| Formula | Space group | System | Functional | Remark | Result |
|---|---|---|---|---|---|
| O10 U2 Y3 | C2/m, no. 12 | - | DFT (r2SCAN) | - | elongation of the Wulff shape 1.14; flatness of the equilibrium crystal habit 1.08; relative area of the most exposed facet family in the Wulff construction 58 %; Wulff-shape surface energy Σγ_hkl A_hkl/ΣA_hkl 0.86 J m-2; E_f of a 5 nm nanoparticle -3.662 eV atom⁻¹; sphericity of the equilibrium crystal shape 0.84 |
| Al3 B1 C8 Ta12 | P-62m, no. 189 | spin-unpolarized | DFT (r2SCAN) | - | atomic volume 12.8 Å^3/atom |
| Nd1 Pd1 Sn1 | P-62m, no. 189 | hydrogen in an interstitial position (H_i) | BEEF-vdW | 4f moments left out | single-atom hydrogen binding energy in the host 0.20 eV; ΔV on adding one H atom 2.7 Å^3; ΔM_tot of the cell on adding one H atom 0.00 μ_B |
| S3 Sb4 Se3 | Pmc21, no. 26 | antimony-site iron (Fe_Sb) | the study of a defect (r²SCAN+rVV10, against HSE06's band edges) | - | energy of formation of the defect with the Fermi energy at the gap centre, in the growth limit that favours it 1.02 eV |
| Rb2Ga2Sb2O7 | P-3m1 | - | DFT (r2SCAN) | - | bulk modulus B 48 GPa |
| In5 Y3 | Cmcm, no. 63 | - | DFT (r2SCAN) | - | bulk modulus B 63 GPa |
| B2 Rh5 Sc2 Ti1 | P4/mbm, no. 127 | - | DFT (r2SCAN) | - | elongation of the Wulff shape 1; flatness of the equilibrium crystal habit 1.11; relative area of the most exposed facet family in the Wulff construction 38 %; Wulff-shape surface energy Σγ_hkl A_hkl/ΣA_hkl 2.28 J m-2; E_f of a 5 nm nanoparticle -0.701 eV atom⁻¹; sphericity of the equilibrium crystal shape 0.96 |
| Al1 Cd1 S1 Sb1 | R3m, no. 160 | - | DFT (r2SCAN) | - | computed energy band gap 0.67 eV |
| Bi2 Sn1 Zn1 | I-42d, no. 122 | - | DFT (r2SCAN) | - | shear modulus 19 GPa; modulus of elasticity in tension 49 GPa |
| Cu3 Pd2(110) slab | P4/mmm, no. 123 | - | DFT (r2SCAN) | - | γ_surf 1.62 J m-2 |
| La1 Si3 Ta1(10-10) slab | P63/mmc, no. 194 | - | DFT (r2SCAN) | - | γ_surf 1.38 J m-2 |
| Zn4TeSe3 | R3m | interstitial H | r²SCAN+rVV10 | - | single-atom hydrogen binding energy in the host -2.05 eV; ΔV on adding one H atom 13.2 Å^3; ΔM_tot of the cell on adding one H atom 1 μ_B |
| Cu1 Hf1 Si4 Zr1(061) slab | Cmcm, no. 63 | - | DFT (r2SCAN) | - | γ_surf 1.66 J m-2 |
| α-Ta5Si3 | I4/mcm | - | phonons alone in r²SCAN, at 300 K | - | electronic mean free path ℓ at room temperature calculated with r²SCAN 4.5 nm |
| Al1 Cu1 Se4 Zn2(102) slab | I-42m, no. 121 | - | DFT (r2SCAN) | on (102), next to Al and Se | r2SCAN H2* dissociation barrier 0.84 eV; dissociative adsorption barrier of gas-phase H2 (r2SCAN) 0.781 eV; H2 dissociated-state energy with the fragments next to each other (r2SCAN meta-GGA) 0.16 eV; r²SCAN transition state energy for dissociative chemisorption of H2 0.78 eV |
| I4 Na1 Sb1(11-1) slab | P2/c, no. 13 | - | r²SCAN+rVV10 | - | γ_surf 0.20 J m-2 |
| AgAuTeSe3 | P21/m | - | hybrid DFT (HSE06) | - | computed E_g (direct) 1.05 eV; computed fundamental gap including spin–orbit effects 0.27 eV |
| MgHg2Se2S | Cmc21 | - | DFT (r2SCAN) | - | bulk modulus B 52 GPa |
| CdGaON | Pna21 | - | r²SCAN+rVV10 | - | computed energy band gap 0.84 eV |
| Mn3CoSi | P213 | - | DFT (r2SCAN) | - | atomic volume 12.4 Å^3/atom |
| As3 Ni2 Ti4 | Amm2, no. 38 | - | DFT (r2SCAN) | - | bulk modulus B 165 GPa |
| CsCl-type RuGa | - | - | r²SCAN+rVV10 | - | total magnetic moment per atom 0.00 μB per atom |
| double perovskite strontium magnesium tungstate(110) slab | I4/m, no. 87 | - | the study of adsorption in HSE06+D4 (starting from r²SCAN's structures) | - | H adsorption energy (HSE06+D4) 0.445 eV |
| Cu2ZnGeTeS3 | Cm | - | DFT (r2SCAN) | - | atomic volume 20.4 Å^3/atom |